Relaxed structures from a DFT study of P on As's site at the Ga core of the 90° Shockley partial in GaAs (F-43m)

They can include metastable forms and reference structures, such as a clean host or a free molecule. Learned potentials proposed many of the starting structures, and made any amorphous part.

The defect in the dipole's cell (As287Ga288P, charge +2), relaxed in r2SCAN:
576
Lattice="19.6274 -19.6999 0.0151 21.968 19.6999 -0.0305 0 0 16.0337" pbc="T T T"
As 20.435 -16.826 0.017
Ga 22.722 -15.992 0.021
As 15.679 -13.535 0.014
As 22.62 -13.538 0.012
Ga 18 -12.714 0.015
Ga 24.898 -12.676 0.006
As 10.979 -10.257 0.025
As 17.968 -10.254 0.008
Ga 20.287 -9.438 0.006
As 20.325 -6.979 0.001
As 27.2 -6.986 -0.004
Ga 22.642 -6.154 -0.002
Ga 29.505 -6.2 0.016
Ga 8.612 -6.112 0.02
As 29.563 -3.743 0.009
As 8.537 -3.643 0.026
Ga 3.82 -2.868 0.023
As 18.523 -0.431 -0.007
Ga 1.113 0.417 0.029
Ga 14.407 0.655 -0.005
As 35.446 2.823 0.005
As 7.62 2.89 -0.002
Ga 23.476 3.713 -0.012
Ga 37.757 3.707 -0.009
As 30.601 6.103 0.031
As 16.691 6.179 -0.006
As 23.583 6.166 -0.006
Ga 18.999 6.984 -0.009
Ga 25.916 6.98 0
Ga 32.938 6.952 0.002
As 12.134 9.411 -0.013
As 19.018 9.43 -0.002
As 25.952 9.442 -0.001
Ga 14.43 10.206 0.023
Ga 21.319 10.261 -0.008
Ga 28.28 10.265 0.012
As 21.283 12.716 -0.01
As 28.26 12.735 -0.002
Ga 16.69 13.462 -0.011
Ga 23.587 13.541 -0.01
As 23.482 15.997 -0.018
Ga 18.853 16.796 -0.019
As 3.464 -0.417 0.094
Ga 8.012 0.435 0.093
Ga 30.587 3.617 0.084
As 14.405 12.643 0.066
Ga 31.874 -3.017 0.214
As 32.433 -0.628 0.724
As 34.726 -0.62 1.742
Ga 11.067 0.638 1.841
As 12.226 -3.592 1.893
As 28.791 -0.476 1.944
Ga 24.329 0.429 1.925
As 16.983 -16.819 2.015
Ga 19.286 -15.987 2.021
As 19.169 -13.535 2.016
As 26.039 -13.5 1.998
Ga 14.471 -12.751 2.019
Ga 21.472 -12.715 2.014
As 14.465 -10.267 2.013
As 21.438 -10.261 2.007
As 28.302 -10.247 1.99
Ga 30.613 -9.505 1.999
Ga 9.814 -9.403 2.034
Ga 16.8 -9.444 2.015
Ga 23.738 -9.433 2.007
As 30.606 -7.08 2.005
As 16.842 -6.974 2.016
As 23.769 -6.981 2.001
As 9.823 -6.908 2.024
Ga 19.179 -6.162 2.006
Ga 26.072 -6.172 1.998
Ga 12.168 -6.084 1.966
As 5.038 -3.665 2.034
As 19.307 -3.699 2.007
As 26.166 -3.717 1.992
Ga 35.108 -3.038 2.007
Ga 14.645 -2.878 1.958
Ga 21.646 -2.863 1.994
Ga 28.471 -2.933 2.009
As 15.053 -0.425 2.032
As 21.97 -0.414 1.975
Ga 17.434 0.424 1.994
Ga 39.276 0.429 1.975
As 4.239 2.875 2.011
As 17.69 2.87 1.991
As 24.634 2.874 1.98
As 10.894 3.029 1.967
Ga 34.156 3.569 2.01
Ga 20.016 3.701 1.989
Ga 27.01 3.671 1.994
Ga 6.485 3.765 1.987
Ga 13.202 3.786 2.026
As 27.087 6.139 1.998
As 34.101 6.07 1.997
As 13.252 6.209 1.996
As 20.12 6.153 1.996
Ga 29.436 6.94 2.041
Ga 8.687 7.028 1.955
Ga 15.562 6.973 2.008
Ga 22.435 6.989 1.997
As 15.574 9.408 2.022
As 22.472 9.446 1.999
As 29.461 9.428 2.017
Ga 17.867 10.233 2.005
Ga 24.79 10.273 2.001
As 17.831 12.681 2.005
As 24.767 12.734 1.997
Ga 20.117 13.519 1.995
Ga 27.087 13.571 2.005
As 20.009 15.973 1.984
Ga 22.289 16.813 1.984
As 21.966 19.27 1.99
Ga 32.892 -6.303 2.113
Ga 7.358 -2.789 2.067
Ga 4.664 0.432 2.073
As 31.708 2.77 2.137
As 32.856 -3.873 2.238
As 7.072 -0.329 2.21
Ga 31.035 0.396 2.452
P 11.736 -0.407 3.824
Ga 11.166 -2.765 3.946
As 38.081 -0.432 3.918
Ga 27.647 0.406 3.897
Ga 35.696 0.412 3.881
As 20.439 -16.826 4.023
Ga 22.725 -15.992 4.031
As 15.676 -13.547 4.018
As 22.615 -13.544 4.02
Ga 17.998 -12.723 4.018
Ga 24.9 -12.716 4.018
As 10.98 -10.269 4.03
As 17.971 -10.264 4.014
As 24.862 -10.272 4.01
Ga 27.154 -9.471 4
Ga 13.304 -9.404 4.011
Ga 20.289 -9.445 4.011
As 20.328 -6.987 4.005
As 27.157 -7.04 4.003
As 13.325 -6.913 3.995
Ga 29.467 -6.333 4.008
Ga 22.641 -6.157 4.003
Ga 15.678 -6.122 4.012
Ga 8.673 -6.013 4.036
As 29.461 -3.919 3.997
As 36.24 -3.77 4.03
As 22.76 -3.701 3.995
As 15.768 -3.645 4.016
As 8.694 -3.494 4.044
Ga 3.791 -2.877 4.025
Ga 18.153 -2.862 4
Ga 25.075 -2.876 3.992
As 3.46 -0.421 4.024
As 18.466 -0.411 4.033
As 25.346 -0.423 3.964
Ga 1.135 0.42 3.998
Ga 20.842 0.424 3.99
As 28.148 2.828 4.02
As 14.277 2.87 3.991
As 21.141 2.871 3.989
As 35.417 2.854 3.997
As 7.554 3.001 4.022
Ga 16.586 3.691 4.004
Ga 23.482 3.704 3.985
Ga 37.755 3.696 3.981
Ga 9.8 3.873 4.024
As 16.673 6.139 4.009
As 23.591 6.164 3.995
As 9.828 6.281 3.967
Ga 32.94 6.937 4.011
Ga 12.132 7.022 4.005
Ga 18.98 6.963 4.001
Ga 25.925 6.987 3.999
As 12.13 9.445 4.005
As 19.01 9.413 4.004
As 25.969 9.457 4
Ga 14.439 10.196 4.035
Ga 21.31 10.251 4.003
Ga 28.301 10.297 4.012
As 21.275 12.705 3.999
As 28.307 12.784 4.004
Ga 16.691 13.48 4.016
Ga 23.577 13.532 3.998
As 23.463 15.986 3.99
Ga 18.855 16.816 3.981
Ga 13.963 0.428 4.059
Ga 30.571 3.609 4.132
As 30.595 6.095 4.073
As 14.424 12.622 4.076
Ga 31.671 -3.045 4.241
Ga 8.073 0.617 4.317
As 31.155 -0.64 4.769
Ga 10.299 0.595 5.398
As 28.851 -0.624 5.756
As 34.783 -0.483 5.929
Ga 39.256 0.417 5.932
As 10.934 2.926 5.934
As 16.96 -16.828 6.02
Ga 19.27 -16 6.025
As 19.159 -13.545 6.025
As 26.034 -13.498 6.037
Ga 14.509 -12.709 6.023
Ga 21.464 -12.724 6.025
As 21.43 -10.269 6.018
As 14.485 -10.241 6.011
As 28.301 -10.24 6.01
Ga 30.608 -9.48 6.027
Ga 9.816 -9.404 6.034
Ga 16.815 -9.43 6.013
Ga 23.729 -9.444 6.013
As 30.605 -7.053 6.035
As 16.853 -6.967 6.002
As 23.755 -6.994 6.009
As 9.825 -6.91 6.035
Ga 19.187 -6.156 6.005
Ga 26.058 -6.2 6.008
Ga 12.168 -6.068 6.013
As 26.127 -3.755 6.005
As 5.001 -3.702 6.022
As 19.312 -3.698 5.993
As 12.224 -3.571 6.022
Ga 28.427 -3.028 5.982
Ga 21.649 -2.865 5.996
Ga 35.083 -2.946 6.018
Ga 7.301 -2.813 6.03
Ga 14.631 -2.798 6.049
As 21.964 -0.416 5.987
Ga 17.306 0.423 6.046
Ga 24.293 0.44 5.979
As 4.219 2.877 6.028
As 17.693 2.862 6.005
As 24.613 2.883 5.998
Ga 13.213 3.741 5.997
Ga 20.015 3.692 5.995
Ga 26.974 3.698 5.995
Ga 34.236 3.686 6.04
Ga 6.473 3.764 6.046
As 20.121 6.148 6.003
As 34.155 6.148 6.014
As 13.253 6.178 5.993
As 27.074 6.158 6.011
Ga 8.688 7.03 5.99
Ga 15.555 6.968 6.018
Ga 22.435 6.978 6
Ga 29.419 6.968 6.049
As 15.575 9.405 6.036
As 22.469 9.435 6.004
As 29.455 9.446 6.024
Ga 17.871 10.224 6.009
Ga 24.785 10.256 6.004
As 17.842 12.667 6.008
As 24.753 12.715 6.001
Ga 20.121 13.529 6.001
Ga 27.067 13.543 6.003
As 20.011 15.986 5.99
Ga 22.293 16.825 5.993
As 21.986 19.284 5.971
Ga 32.9 -6.29 6.09
As 6.751 -0.4 6.111
Ga 4.468 0.418 6.069
As 32.87 -3.857 6.17
As 14.906 -0.342 6.166
As 31.909 2.821 6.151
Ga 32.555 0.44 6.459
As 10.181 -0.398 7.677
Ga 10.809 -2.788 7.931
As 25.501 -0.419 7.921
Ga 27.898 0.419 7.889
Ga 35.937 0.388 7.885
Ga 9.856 3.78 7.949
As 20.425 -16.828 8.035
Ga 22.71 -15.994 8.04
As 15.68 -13.536 8.032
As 22.617 -13.538 8.032
Ga 18 -12.715 8.031
Ga 24.894 -12.675 8.028
As 10.98 -10.257 8.041
As 17.969 -10.255 8.022
As 24.874 -10.233 8.02
Ga 13.312 -9.423 8.018
Ga 20.288 -9.438 8.021
Ga 27.173 -9.423 8.012
As 20.325 -6.978 8.014
As 27.198 -6.98 8.016
As 13.353 -6.946 7.995
Ga 15.702 -6.15 8.009
Ga 22.641 -6.152 8.013
Ga 29.505 -6.199 8.032
Ga 8.593 -6.126 8.04
As 36.233 -3.794 8.005
As 8.502 -3.667 8.043
As 15.832 -3.691 7.998
As 22.762 -3.692 8.004
As 29.564 -3.742 8.025
Ga 3.811 -2.868 8.039
Ga 18.19 -2.873 8.002
Ga 25.083 -2.861 8.002
As 18.53 -0.427 7.982
As 38.237 -0.437 7.973
Ga 1.11 0.415 8.048
Ga 20.853 0.425 7.978
As 35.447 2.823 8.023
As 7.62 2.881 8.015
As 21.142 2.871 8.001
As 28.182 2.857 7.977
As 14.362 3.002 8.004
Ga 23.475 3.711 8.002
Ga 37.758 3.706 8.009
Ga 16.643 3.761 8.008
As 30.6 6.103 8.047
As 9.835 6.211 7.97
As 16.713 6.191 8.017
As 23.581 6.164 8.009
Ga 12.129 6.994 7.994
Ga 19.008 6.997 8.009
Ga 25.913 6.976 8.016
Ga 32.938 6.952 8.018
As 12.132 9.419 8.002
As 19.026 9.44 8.016
As 25.947 9.436 8.015
Ga 14.43 10.21 8.04
Ga 21.324 10.267 8.009
Ga 28.273 10.256 8.029
As 21.284 12.72 8.007
As 28.246 12.721 8.015
Ga 16.692 13.465 8.006
Ga 23.587 13.543 8.006
As 23.477 15.997 7.999
Ga 18.855 16.798 7.999
As 3.455 -0.418 8.11
Ga 7.894 0.405 8.099
Ga 30.586 3.617 8.1
As 14.406 12.646 8.083
Ga 31.875 -3.016 8.231
Ga 13.877 0.623 8.261
As 32.433 -0.627 8.742
Ga 11.643 0.622 9.323
As 34.727 -0.619 9.76
As 12.241 -3.572 9.878
Ga 24.336 0.43 9.933
As 10.968 2.939 9.925
As 16.983 -16.819 10.035
Ga 19.285 -15.987 10.041
As 19.168 -13.535 10.034
As 26.04 -13.506 10.014
Ga 14.47 -12.75 10.036
Ga 21.471 -12.714 10.033
As 14.465 -10.266 10.028
As 21.437 -10.259 10.025
As 28.301 -10.249 10.006
Ga 30.61 -9.501 10.015
Ga 9.817 -9.398 10.049
Ga 16.801 -9.445 10.027
Ga 23.736 -9.43 10.025
As 30.605 -7.077 10.022
As 16.844 -6.977 10.022
As 23.766 -6.978 10.019
As 9.83 -6.904 10.036
Ga 19.18 -6.161 10.019
Ga 26.07 -6.168 10.017
Ga 12.176 -6.061 9.966
As 19.311 -3.7 10.014
As 26.163 -3.712 10.009
Ga 35.109 -3.037 10.025
Ga 21.648 -2.86 10.006
Ga 28.469 -2.932 10.025
Ga 14.68 -2.821 9.978
As 28.786 -0.475 9.959
As 15.227 -0.411 10.015
As 21.984 -0.412 9.972
Ga 17.512 0.418 10.012
Ga 39.284 0.429 9.998
As 4.231 2.87 10.026
As 17.723 2.871 10.005
As 24.636 2.876 9.996
Ga 34.156 3.569 10.026
Ga 20.028 3.705 10.008
Ga 27.01 3.672 10.01
Ga 6.478 3.755 9.988
Ga 13.205 3.837 9.969
As 27.088 6.14 10.015
As 34.1 6.07 10.014
As 13.271 6.249 10.012
As 20.131 6.157 10.012
Ga 8.691 7.024 9.963
Ga 15.576 6.995 10.018
Ga 22.44 6.991 10.014
As 15.584 9.426 10.038
As 22.474 9.447 10.015
As 29.463 9.429 10.033
Ga 17.875 10.246 10.021
Ga 24.79 10.271 10.018
As 17.836 12.691 10.022
As 24.763 12.732 10.014
Ga 20.122 13.526 10.013
Ga 27.081 13.565 10.022
As 20.012 15.978 10.003
Ga 22.292 16.817 10.004
As 21.977 19.274 10.02
Ga 32.892 -6.301 10.129
As 5.027 -3.674 10.05
Ga 7.344 -2.802 10.088
Ga 4.647 0.425 10.101
Ga 29.437 6.941 10.058
As 7.034 -0.348 10.242
As 31.707 2.771 10.154
As 32.856 -3.872 10.255
Ga 31.032 0.396 10.467
As 11.771 -0.361 11.655
Ga 11.185 -2.757 11.935
As 38.081 -0.432 11.936
Ga 27.643 0.406 11.915
Ga 35.696 0.413 11.898
As 14.297 2.881 11.948
Ga 9.837 3.83 11.932
As 20.442 -16.826 12.044
Ga 22.729 -15.994 12.048
As 15.674 -13.545 12.036
As 22.616 -13.545 12.038
Ga 17.997 -12.722 12.035
Ga 24.902 -12.717 12.029
As 10.981 -10.267 12.046
As 17.97 -10.263 12.03
As 24.862 -10.273 12.026
Ga 27.155 -9.473 12.015
Ga 13.303 -9.398 12.025
Ga 20.287 -9.443 12.028
As 20.326 -6.984 12.022
As 27.156 -7.041 12.02
As 13.325 -6.906 12.002
Ga 29.466 -6.333 12.026
Ga 22.639 -6.154 12.02
Ga 15.685 -6.137 12.022
Ga 8.675 -6.015 12.046
As 29.459 -3.919 12.014
As 36.241 -3.769 12.048
As 15.791 -3.67 12.014
As 22.759 -3.697 12.012
Ga 3.796 -2.878 12.046
Ga 18.174 -2.869 12.017
Ga 25.074 -2.871 12.01
As 18.575 -0.426 12.026
As 25.341 -0.419 11.983
Ga 1.149 0.421 12.034
Ga 14.067 0.423 11.966
Ga 20.912 0.425 12.01
As 28.147 2.829 12.038
As 21.157 2.876 12.01
As 35.416 2.855 12.015
As 7.571 2.993 12.017
Ga 16.593 3.699 11.995
Ga 23.492 3.709 12.006
Ga 37.754 3.697 12
As 16.686 6.147 12.018
As 23.597 6.168 12.013
As 9.838 6.252 11.959
Ga 32.94 6.938 12.027
Ga 12.129 7.032 12.006
Ga 18.988 6.97 12.013
Ga 25.929 6.99 12.017
As 19.015 9.418 12.019
As 12.128 9.453 12.022
As 25.971 9.459 12.018
Ga 14.439 10.2 12.049
Ga 21.314 10.255 12.019
Ga 28.303 10.297 12.028
As 21.278 12.709 12.017
As 28.309 12.783 12.019
Ga 16.692 13.482 12.034
Ga 23.58 13.534 12.016
As 23.466 15.989 12.01
Ga 18.856 16.817 12
As 8.706 -3.503 12.05
As 3.481 -0.42 12.073
Ga 30.57 3.609 12.149
As 30.595 6.096 12.09
As 14.424 12.626 12.093
Ga 31.669 -3.044 12.258
Ga 8.057 0.605 12.328
As 31.152 -0.64 12.786
Ga 10.334 0.677 13.306
As 28.848 -0.624 13.774
As 34.779 -0.483 13.944
As 10.928 2.974 13.924
Ga 13.205 3.751 13.916
As 16.961 -16.827 14.038
Ga 19.273 -15.998 14.044
As 19.159 -13.543 14.043
As 26.041 -13.499 14.049
Ga 14.507 -12.706 14.04
Ga 21.465 -12.723 14.041
As 21.429 -10.268 14.035
As 28.306 -10.253 14.021
As 14.482 -10.237 14.028
Ga 30.608 -9.482 14.045
Ga 16.815 -9.433 14.032
Ga 23.729 -9.443 14.028
As 16.853 -6.972 14.021
As 23.754 -6.994 14.026
As 9.83 -6.908 14.048
Ga 19.187 -6.16 14.026
Ga 26.058 -6.201 14.025
Ga 12.174 -6.069 14.027
As 26.125 -3.755 14.022
As 5.016 -3.698 14.041
As 19.319 -3.702 14.016
As 12.226 -3.573 14.029
Ga 28.425 -3.028 13.999
Ga 14.648 -2.877 14.047
Ga 21.656 -2.864 14.019
Ga 35.081 -2.947 14.034
Ga 7.328 -2.83 14.04
As 15.075 -0.426 14.012
As 21.982 -0.416 14.027
Ga 17.455 0.425 14.016
Ga 24.305 0.441 14.011
Ga 39.254 0.418 13.951
As 4.237 2.878 14.043
As 17.697 2.872 14.009
As 24.618 2.885 14.02
Ga 20.025 3.7 14.012
Ga 26.977 3.7 14.015
Ga 6.491 3.766 14.039
As 34.154 6.149 14.03
As 13.256 6.184 13.997
As 20.125 6.153 14.018
As 27.077 6.16 14.029
Ga 8.699 7.013 13.982
Ga 15.558 6.972 14.017
Ga 22.44 6.982 14.017
As 22.472 9.438 14.021
As 29.457 9.448 14.041
Ga 17.872 10.224 14.023
Ga 24.789 10.26 14.022
As 17.843 12.667 14.025
As 24.759 12.719 14.019
Ga 20.121 13.529 14.019
Ga 27.076 13.546 14.019
As 20.012 15.986 14.008
Ga 22.294 16.824 14.012
As 21.983 19.283 13.993
Ga 9.818 -9.403 14.05
As 30.604 -7.054 14.054
Ga 32.9 -6.291 14.107
Ga 4.517 0.424 14.113
Ga 34.235 3.686 14.056
Ga 29.421 6.97 14.067
As 15.576 9.407 14.05
As 32.868 -3.858 14.188
As 6.826 -0.41 14.173
As 31.908 2.822 14.168
Ga 32.552 0.44 14.475
As 10.467 -0.328 15.755
As 25.505 -0.421 15.95
Ga 27.901 0.418 15.91
Ga 35.933 0.388 15.9
Ga 9.838 3.804 15.936
As 24.876 -10.234 16.034
Ga 13.311 -9.424 16.037
Ga 27.177 -9.431 16.023
As 13.348 -6.945 16.017
Ga 15.702 -6.166 16.032
As 36.231 -3.797 16.021
As 15.836 -3.703 16.023
As 22.764 -3.694 16.027
Ga 18.197 -2.88 16.025
Ga 25.085 -2.862 16.022
Ga 10.861 -2.783 15.976
As 38.23 -0.44 15.986
Ga 20.856 0.425 16.017
As 21.139 2.872 16.021
As 28.185 2.857 15.996
As 14.281 3.031 15.999
Ga 16.635 3.747 16.015
As 9.835 6.225 15.989
Ga 12.134 6.985 16.005
